| formula | space group | system | theory | remark | result |
|---|---|---|---|---|---|
| Ba2CuP2 | Cmc21 | +4.5% shear strain between [100] and [001] | PET-OMAD-S (machine-learned potential) | - | E_strain 2.279 meV atom⁻¹; shear stress τ 0.651 GPa |
| PoSe₂ | R-3m | [1-100] axis strained uniaxially by +2% | rev-vdW-DF2 | - | E_strain 1.986 meV atom⁻¹; σ (uniaxial, tension positive) 1.103 GPa |
| Zr₂AuGa₃ | R-3m | +2.4% (11-20) biaxial strain | PET-MAD-S 1.6 (machine-learned potential) | - | E_strain 16.27 meV atom⁻¹; mean in-plane stress σ∥ (positive = tensile) 6.020 GPa |
| Na₂MnSiSe₄ | P-4 | +0.5% (100) biaxial strain | MACE-MPA-0+D3(BJ) (machine-learned potential) | doubtful: the cells may differ in a second way, such as a distortion that only some of them made, so their differences needn't come from the stated change | E_strain -7.008 meV atom⁻¹; mean in-plane stress σ∥ (positive = tensile) 0.659 GPa |
| Hg3ZnSe4 | Amm2 | +1% biaxial strain in the (100) plane | SOGGA | - | E_strain 1.334 meV atom⁻¹; mean in-plane stress σ∥ (positive = tensile) 0.830 GPa |
| FeIr₈ | I4/mmm | +3% (001) biaxial strain | SevenNet-0 (machine-learned potential) | - | E_strain 15.08 meV atom⁻¹; mean in-plane stress σ∥ (positive = tensile) 5.253 GPa |
| CaNaAuGeS₄ | C2 | -4.5% (010) biaxial strain | MACE-MPA-0 (machine-learned potential) | - | E_strain 22.25 meV atom⁻¹; mean in-plane stress σ∥ (positive = tensile) -3.460 GPa |
| TaNb₂Mo₈ | C2/m | +1% (001) biaxial strain | PET-OMat-S (machine-learned potential) | - | E_strain 3.216 meV atom⁻¹; mean in-plane stress σ∥ (positive = tensile) 3.171 GPa |
| Fe₅Al₆ | Immm | -0.5% (010) biaxial strain | PET-OMat-S (machine-learned potential) | - | E_strain 0.433 meV atom⁻¹; mean in-plane stress σ∥ (positive = tensile) -1.072 GPa |
| Al2GaP2As | I4mm | +1.5% biaxial strain in the (110) plane, other dimensions held | GFN1-xTB (tight binding) | - | E_strain 5.049 meV atom⁻¹; mean in-plane stress σ∥ (positive = tensile) 2.860 GPa |
| C40 titanium disilicide | - | [1-100] axis strained uniaxially by +0.5% | PET-OMat-S (machine-learned potential) | - | E_strain 0.259 meV atom⁻¹; σ (uniaxial, tension positive) 1.202 GPa |
| lead(II) zirconate (PbZrO₃) | Pbam | biaxially strained by +3% in the (001) plane, cell otherwise fixed | PET-OMat-S (machine-learned potential) | - | E_strain 13.75 meV atom⁻¹; mean in-plane stress σ∥ (positive = tensile) 4.071 GPa |
| CoV | Pm-3m | [110] axis strained uniaxially by -0.5% | MEAM (force field) | - | E_strain 0.203 meV atom⁻¹; σ (uniaxial, tension positive) -1.148 GPa |
| ordered MnSi₀.₅Ge₀.₅ | P2₁ | -0.8% (001) biaxial strain | PET-OMat-S (machine-learned potential) | - | E_strain 1.281 meV atom⁻¹; mean in-plane stress σ∥ (positive = tensile) -2.150 GPa |
| Ag₅FCl₄ | I4/mmm | +1.2% (001) biaxial strain | DFT-r2SCAN | - | E_strain 0.770 meV atom⁻¹; mean in-plane stress σ∥ (positive = tensile) 0.583 GPa |
| MnAu8Cu2 | C2/m | -0.75% biaxial strain in the (100) plane | PET-OMat-S (machine-learned potential) | - | E_strain 0.556 meV atom⁻¹; mean in-plane stress σ∥ (positive = tensile) -0.686 GPa |
| ordered GaSe₀.₆₂₅S₀.₃₇₅ | P3m1 | -1% (0001) biaxial strain | rev-vdW-DF2 | - | E_strain 1.991 meV atom⁻¹; mean in-plane stress σ∥ (positive = tensile) -1.212 GPa |
| ordered Sn₀.₇₅Ge₀.₂₅O₂ | Pmmm | -1% (010) biaxial strain | PET-OMat-S+D3(BJ) (machine-learned potential) | - | E_strain 3.595 meV atom⁻¹; mean in-plane stress σ∥ (positive = tensile) -5.021 GPa |
| Cd₆S₂SeTe₃ | P3m1 | [0001] axis strained uniaxially by +1% | Stillinger-Weber (force field) | - | E_strain 0.698 meV atom⁻¹; σ (uniaxial, tension positive) 0.757 GPa |
| Bi₃SbSeTe₅ | Pm | +1% (001) biaxial strain | r²SCAN+D3(BJ) | - | E_strain 1.429 meV atom⁻¹; mean in-plane stress σ∥ (positive = tensile) 0.690 GPa |
| MnFe4Pt3Pd4 | Pmmm | +1.5% shear strain between [100] and [010] | PET-OMat-S (machine-learned potential) | not the ground state | E_strain 1.019 meV atom⁻¹; shear stress τ 1.517 GPa |
| Ag2GeSSe2 | Cmc21 | -1.2% biaxial strain in the (001) plane | DFT-r2SCAN | - | E_strain 1.783 meV atom⁻¹; mean in-plane stress σ∥ (positive = tensile) -0.933 GPa |
| ZnV₂O₄ | I4₁/amd | +2% (100) biaxial strain | MACE-MPA-0 (machine-learned potential) | - | E_strain 6.479 meV atom⁻¹; mean in-plane stress σ∥ (positive = tensile) 4.556 GPa |
| In₂Al₄As₅Bi | P3m1 | -2.25% (0001) biaxial strain | MACE-MPA-0 (machine-learned potential) | - | E_strain 10.13 meV atom⁻¹; mean in-plane stress σ∥ (positive = tensile) -2.784 GPa |
| HgInAsSe | R3m | +1.12% shear strain between [1-100] and [11-20] | DFT-r2SCAN | - | E_strain 0.246 meV atom⁻¹; shear stress τ 0.258 GPa |
| Ni₂Au₃CuSn₆ | P-31m | +1% (0001) biaxial strain | DFT-PBEsol | - | E_strain 1.582 meV atom⁻¹; mean in-plane stress σ∥ (positive = tensile) 1.543 GPa |
| LiLuS₂ | R-3m | -4.5% (0001) biaxial strain | PET-OMat-S (machine-learned potential) | - | E_strain 38.64 meV atom⁻¹; mean in-plane stress σ∥ (positive = tensile) -7.536 GPa |
| Nb₆MnMg | Pm-3 | -2.4% [111] uniaxial strain, lateral dimensions fixed | MACE-MPA-0 (machine-learned potential) | - | E_strain 6.020 meV atom⁻¹; σ (uniaxial, tension positive) -4.495 GPa |
| ordered In₀.₈Al₀.₂P₀.₈Sb₀.₂ | Imm2 | +3% (001) biaxial strain | PET-MAD-S 1.6 (machine-learned potential) | - | E_strain 11.93 meV atom⁻¹; mean in-plane stress σ∥ (positive = tensile) 2.407 GPa |
| TiCoCu | I4mm | biaxially strained by +2.4% in the (001) plane, cell otherwise fixed | DFT-PBEsol | doubtful | E_strain 15.85 meV atom⁻¹ |
| ordered InTa₀.₅Nb₀.₅O₄ | P2 | -2.4% (010) biaxial strain | PET-MAD-S 1.6 (machine-learned potential) | - | E_strain 12.67 meV atom⁻¹; mean in-plane stress σ∥ (positive = tensile) -7.084 GPa |
| fcc iridium | - | -1.5% (110) biaxial strain | GFN1-xTB (tight binding) | - | E_strain 9.264 meV atom⁻¹; mean in-plane stress σ∥ (positive = tensile) -6.465 GPa |